Simulation summary

1. Ga1 La1 Pt1 (P-6m2, no. 187): r²SCAN interband ε2 (0.5 eV) 30, interband ε2 (0.75 eV) 53, interband ε2 (1 eV) 59, interband ε2 (1.25 eV) 20, interband ε2 (1.5 eV) 17, interband ε2 (2 eV) 11
2. Co2 Fe1 Sc3 (P4/mmm, no. 123): r²SCAN interband ε2 (0.5 eV) 16, interband ε2 (0.75 eV) 15, interband ε2 (1 eV) 22, interband ε2 (1.25 eV) 18, interband ε2 (1.5 eV) 14, interband ε2 (2 eV) 14
3. Ca1 Ir1 Rh1 Sn2 (P4/nmm, no. 129): r²SCAN interband ε2 (3 eV) 8.1, interband ε2 (5 eV) 5.6
4. Ba1 Ca2 La1 Ni1 (P4/mmm, no. 123): r²SCAN interband ε2 (3 eV) 6.6, interband ε2 (5 eV) 2.2
5. Al3 La5 Mg1 (P63/mcm, no. 193): r²SCAN interband ε2 (0.5 eV) 61, interband ε2 (0.75 eV) 51, interband ε2 (1 eV) 41, interband ε2 (1.25 eV) 37, interband ε2 (1.5 eV) 29, interband ε2 (2 eV) 21
6. B7 Ru1 Ta3 (Cmcm, no. 63): r²SCAN interband ε2 (0.5 eV) 79, interband ε2 (0.75 eV) 64, interband ε2 (1 eV) 58, interband ε2 (1.25 eV) 50, interband ε2 (1.5 eV) 39, interband ε2 (2 eV) 30
7. Ag1 C1 Ir1 Sc2 (P4/mmm, no. 123): r²SCAN interband ε2 (0.5 eV) 36, interband ε2 (0.75 eV) 44, interband ε2 (1 eV) 29, interband ε2 (1.25 eV) 22, interband ε2 (1.5 eV) 17, interband ε2 (2 eV) 17
8. YGaAl4 (Immm): r²SCAN interband ε2 (0.5 eV) 101, interband ε2 (0.75 eV) 74, interband ε2 (1 eV) 61, interband ε2 (1.25 eV) 49, interband ε2 (1.5 eV) 41, interband ε2 (2 eV) 32
9. Ag2 Ca1 Mg2 (I4/mmm, no. 139): r²SCAN interband ε2 (0.5 eV) 69, interband ε2 (0.75 eV) 51, interband ε2 (1 eV) 34, interband ε2 (1.25 eV) 26, interband ε2 (1.5 eV) 13, interband ε2 (2 eV) 5.2
10. CaPdZn (P-62m): r²SCAN interband ε2 (0.5 eV) 70, interband ε2 (0.75 eV) 53, interband ε2 (1 eV) 37, interband ε2 (1.25 eV) 40, interband ε2 (1.5 eV) 24, interband ε2 (2 eV) 9.4
11. Mg2Ag5Zn5 (C2/m): r²SCAN interband ε2 (0.5 eV) 92, interband ε2 (0.75 eV) 56, interband ε2 (1 eV) 32, interband ε2 (1.25 eV) 19, interband ε2 (1.5 eV) 17, interband ε2 (2 eV) 16
12. Ag2 Cs3 I7 (I4/mmm, no. 139): r2SCAN+rVV10 interband ε2 (0.5 eV) 4.6, interband ε2 (0.75 eV) 5.6, interband ε2 (1 eV) 9.1, interband ε2 (1.25 eV) 4.6, interband ε2 (1.5 eV) 3.0, interband ε2 (2 eV) 1.3
13. Ga4 Li1 Mg1 (P-6m2, no. 187): r²SCAN interband ε2 (0.5 eV) 13, interband ε2 (0.75 eV) 5.7, interband ε2 (1 eV) 4.4, interband ε2 (1.25 eV) 20, interband ε2 (1.5 eV) 21, interband ε2 (2 eV) 23
14. Al2 Cu2 La1 (I4/mmm, no. 139): r²SCAN interband ε2 (3 eV) 8.6, interband ε2 (5 eV) 8.8
15. Ca3 In2 (C2/c, no. 15): r²SCAN interband ε2 (3 eV) 4.8, interband ε2 (5 eV) 5.4
16. C1 Hf1 Sn1 Ti2 (P4/mmm, no. 123): r²SCAN interband ε2 (0.5 eV) 59, interband ε2 (0.75 eV) 40, interband ε2 (1 eV) 29, interband ε2 (1.25 eV) 23, interband ε2 (1.5 eV) 18, interband ε2 (2 eV) 17
17. Bi3 Pd1 (Im-3, no. 204): r2SCAN+rVV10 interband ε2 (0.5 eV) 85, interband ε2 (0.75 eV) 65, interband ε2 (1 eV) 48, interband ε2 (1.25 eV) 38, interband ε2 (1.5 eV) 34, interband ε2 (2 eV) 20
18. Pt3 Sn4 Y2 Zn1 (P-4m2, no. 115): r²SCAN interband ε2 (3 eV) 14, interband ε2 (5 eV) 7.3
19. Bi3 Ge1 Zr5 (P63/mcm, no. 193): r²SCAN interband ε2 (0.5 eV) 63, interband ε2 (0.75 eV) 48, interband ε2 (1 eV) 45, interband ε2 (1.25 eV) 42, interband ε2 (1.5 eV) 30, interband ε2 (2 eV) 17
20. Cr1 Fe4 Mo1 (F-43m, no. 216): r²SCAN interband ε2 (3 eV) 20, interband ε2 (5 eV) 9.6
21. Cr2 Te3 (P-31c, no. 163): r²SCAN interband ε2 (3 eV) 10, interband ε2 (5 eV) 6.9
22. Cu2 Mg3 Rh1 (P-3m1, no. 164): r²SCAN interband ε2 (3 eV) 7.2, interband ε2 (5 eV) 3.5
23. Ti2CrPd (P4/mmm): r²SCAN interband ε2 (3 eV) 21, interband ε2 (5 eV) 11
24. Mg1 Ru3 Y4 (P4/mmm, no. 123): r²SCAN interband ε2 (0.5 eV) 72, interband ε2 (0.75 eV) 33, interband ε2 (1 eV) 29, interband ε2 (1.25 eV) 26, interband ε2 (1.5 eV) 20, interband ε2 (2 eV) 16